## V3FeO8 (P-1, No. 2)
r²SCAN+U shifted to the HSE06 gap results
refractive index in the long-wavelength limit: 2.42
ion-clamped dielectric constant: 5.86
index of refraction at 589 nm: 2.66
zero-frequency electronic birefringence Δn(0): 0.239
refractive-index anisotropy at 589 nm: 0.333
direct absorption onset at α = 1 μm⁻¹: 2.37 eV

## Cd2FeP2O8 (P-1, No. 2)
r²SCAN+U shifted to the HSE06 gap results
refractive index in the long-wavelength limit: 1.73
ion-clamped dielectric constant: 3.01
index of refraction at 589 nm: 1.76
zero-frequency electronic birefringence Δn(0): 0.032
refractive-index anisotropy at 589 nm: 0.033
ν_d: 45

## ZnSeO4·H2O (C2/c)
r²SCAN shifted to the HSE06 gap results
refractive index in the long-wavelength limit: 1.71
ion-clamped dielectric constant: 2.93
index of refraction at 589 nm: 1.73
zero-frequency electronic birefringence Δn(0): 0.066
refractive-index anisotropy at 589 nm: 0.068
ν_d: 52

## Sr2LiKCl6 (R3, No. 146)
r²SCAN+rVV10 shifted to the HSE06 gap results
refractive index in the long-wavelength limit: 1.62
ion-clamped dielectric constant: 2.61
index of refraction at 589 nm: 1.63
zero-frequency electronic birefringence Δn(0): 0.009
refractive-index anisotropy at 589 nm: 0.009
ν_d: 48